Simulation summary

RPBE run on Pd7InBi13 in R3, (21-31) surface finished: adsorption energy of COOH calculated with the RPBE functional = 0.15 eV, adsorption energy of HCOO calculated with the RPBE functional = -0.78 eV, RPBE adsorption energy difference (COOH minus HCOO) = 0.93 eV